First-principles data

HSE predicts that cubic zirconium monocarbide (+1.5% biaxial strain in the (110) plane) has a density of states within about 0.2 eV of the Fermi energy of 0.105 states/eV per atom, an E$_{strained}$ − E$_{unstrained}$ of 9.567 meV atom⁻¹ and an average of the two in-plane principal stresses (tension taken as positive) of 7.711 GPa. r²SCAN predicts that NaAg$_{2}$InCl$_{6}$ (space group R3, No. 146) (-4.5% biaxial strain in the (0001) plane) has a lowest q = 0 optical phonon frequency ν$_{opt}$ (minus sign if imaginary) of 44.13 1/cm, a direction-averaged optical dielectric constant of 3.442 and a long-wavelength index of refraction (isotropic average) of 1.855. WC gives In$_{2}$SnSb (space group R3m, No. 160) a density of states within about 0.2 eV of the Fermi energy of 0.462 states/eV per atom and a mean magnitude of the group velocity on the Fermi surface of 7.765 10⁵ m/s. r²SCAN predicts that LiLa$_{2}$NbO$_{6}$ (space group P2$_{1}$/c, No. 14) (-1% biaxial strain in the (001) plane) has a static dielectric constant ε$_{0}$ of 32.2. DFT-LDA gives CsZnAs (space group P63/mmc) a heat of formation of -0.45 eV atom⁻¹. r2SCAN+SOC predicts that SrCa2As2 (space group P-3m1) has a volume per atom of 30.6 Å3/atom. rev-vdW-DF2 gives HgPb2Cl4 (space group C2/m) a calculated minimum direct band gap of 1.853 eV. PET-OMAD-S (machine-learned potential) predicts that ordered PbGe$_{0.5}$Sn$_{0.5}$ (space group Pmm2, No. 25) has a bulk elastic modulus of 37 GPa. GGA-PBEsol gives AuAg3 (space group P-6m2) a density of states within about 0.2 eV of the Fermi energy of 0.292 states/eV per atom, a mean magnitude of the group velocity on the Fermi surface of 12.39 10⁵ m/s, an unscreened plasma energy averaged over polarisation directions of 8.606 eV, an intraband plasma frequency ω$_{p}$ (E ∥ ab) of 8.908 eV, a c-axis Drude plasma frequency of 7.969 eV and an orientation-averaged ρλ product of 8.650 10⁻¹⁶ Ω m². GGA-PBEsol predicts that YSc2In2N5 (space group R-3m) (-2.25% biaxial strain in the (0001) plane) has a volume per atom of 12.0 Å3/atom. rVV10 predicts that PdPtAg$_{10}$ (space group C2/m, No. 12) (remark: doubtful: it includes the strain energy of another functional's geometry) has a heat of formation of -0.01 eV atom⁻¹. DFT-LDA gives Zn$_{3}$Si (space group Pmm2, No. 25) a density of states within about 0.2 eV of the Fermi energy of 0.298 states/eV per atom and a mean magnitude of the group velocity on the Fermi surface of 11.92 10⁵ m/s. DFT-LDA predicts that CsKAuBi (space group Ama2) has a volume per atom of 36.7 Å3/atom. HSE predicts that SrErIr4 (space group F-43m) has a calculated bandgap energy of 0.00 eV. r²SCAN gives Cs$_{2}$La$_{2}$SSe$_{3}$ (space group P3m1, No. 156) an average electron effective mass of 0.63 m0. r²SCAN predicts that GeTi$_{3}$C$_{3}$Sn (space group Amm2, No. 38) has a heat of formation of 0.16 eV atom⁻¹. TASK gives BaSn$_{2}$I$_{6}$ (space group R$\bar{3}$m, No. 166) an average electron effective mass of 0.48 m0. r²SCAN gives Ga$_{3}$Al$_{2}$PAs$_{4}$ (space group R3m, No. 160) (-1.6% uniaxial strain along [11-20]) an E$_{strained}$ − E$_{unstrained}$ of 2.296 meV atom⁻¹ and a σ$_{uniaxial}$ (tensile > 0) of -2.080 GPa. r2SCAN+rVV10 gives PdNiSi (space group P4/nmm, No. 129) (on the lattice of PdNiGe) a density of states within about 0.2 eV of the Fermi energy of 0.146 states/eV per atom. HSE predicts that SrRhO$_{6}$I (space group P312, No. 149) has a cell length a of 5.183 Å, a c-axis length of 5.394 Å, a ρ$_{calc}$ of 5.472 g/cc and a mean NN distance of 1.973 Å. PET-OMat-S (machine-learned potential) gives ordered In$_{0.75}$Ga$_{0.25}$N (space group P$\bar{4}$m2, No. 115) a volume per atom of 14.9 Å3/atom. HISS predicts that YZnP (space group P$\bar{6}$m2, No. 187) has an elastic constant C$_{33}$ of 127.1 GPa, an elastic constant C$_{44}$ of 78.77 GPa, a Poisson's ratio (Voigt–Reuss–Hill average) of 0.249, an isotropic aggregate V$_{P}$ of 5.554 km/s, an isotropic aggregate V$_{S}$ of 3.212 km/s and a Θ$_{D}$ (elastic) of 403.0 K. HSE06+D3 predicts that Ag2SnBr6 (space group R-3) (at 4 GPa) has a calculated bandgap energy of 2.33 eV. PBEsol+SOC gives Cu$_{2}$NiI$_{4}$ (space group I$\bar{4}$2m, No. 121) a net magnetic moment μ of 0.00 Bohr magnetons per atom. OFR2 gives PdCu$_{4}$Sb (space group F$\bar{4}$3m, No. 216) (at 4 GPa) a density of states within about 0.2 eV of the Fermi energy of 0.387 states/eV per atom. PET-OMAD-S+D3(BJ) (machine-learned potential) gives CdI2-type SiS2 (space group P-3m1) (+1% uniaxial strain along [11-20]) an E$_{strained}$ − E$_{unstrained}$ of 0.989 meV atom⁻¹ and a σ$_{uniaxial}$ (tensile > 0) of 1.900 GPa. HSE06+D3(BJ) predicts that Nb$_{3}$MoS$_{5}$Se$_{3}$ (space group P3m1, No. 156) has a volume per atom of 18.7 Å3/atom. HSE predicts that HfIr$_{2}$Ga (space group I4/mmm, No. 139) (-1.6% biaxial strain in the (001) plane) (remark: without LO-TO splitting) has a top zone-centre optical mode of 212 1/cm. r2SCAN+rVV10 gives SnGe$_{2}$Sb$_{2}$Te$_{6}$ (space group R3m, No. 160) (at 2 GPa) a volume per atom of 29.0 Å3/atom. mBJ predicts that Ca2LaRuO6 (space group P-1) (on the lattice of Ba2LaRuO6) has a net magnetic moment μ of 0.30 Bohr magnetons per atom. rSCAN gives SnGe$_{5}$ (space group Imm2, No. 44) (+3% biaxial strain in the (010) plane) a density of states within about 0.2 eV of the Fermi energy of 0.034 states/eV per atom. SevenNet-0+D3(BJ) (machine-learned potential) gives hexagonal gallium(II) sulfide (+3% uniaxial strain along [11-20]) an E$_{strained}$ − E$_{unstrained}$ of 3.952 meV atom⁻¹ and a σ$_{uniaxial}$ (tensile > 0) of 1.974 GPa.